Q: What does DD-PBE0 on HSE06 geometries give for a pair made of a vanadium substitutional on silicon and the carbon vacancy in 4H-silicon carbide (4H polytype, charge +2, spin 1/2, on the hexagonal site of C and the quasi-cubic site of Si, about Cs symmetry, nucleus: Si with 3 C at 1.84 to 1.86 Å, 2.94 Å from the atom with the most spin) (remark: the isotropic part lacks core polarization)?
A: The ²⁹Si isotropic hyperfine coupling constant is 14.2 MHz and the anisotropic ²⁹Si hyperfine constant b (A∥ = a + 2b) is 0.85 MHz.